Simulation summary

Crystal & Space group & Functional & ΔE$_{f}$ [eV/atom] \\
\hline
Sr$_{2}$CuSIF$_{2}$ & #129 & r2SCAN & -2.65 \\
gallium monoxide & #148 & r2SCAN & -1.70 \\
CaZr$_{20}$Nb$_{6}$N$_{27}$ & #12 & r2SCAN & -1.76 \\
Hf2Ti6C3N4 & P4332 & r2SCAN & -1.50 \\